Simulation summary

HSE06 predicts that the Ta_Hf–Ca_Hf complex in monoclinic HfO2 [P2_1/c] has a metastable transition level above valence band (0/-1) of 0.69 eV and a metastable transition level below conduction band (0/-1) of 4.99 eV. PBE0 gives O_i in monoclinic HfZrO4 (hafnium zirconium oxide) [Pc] (alloy with ordered site occupancy) a metastable transition level above valence band (+1/0) of 1.18 eV, a metastable transition level above valence band (0/-1) of 3.28 eV and a metastable transition level above valence band (-1/-2) of 2.12 eV.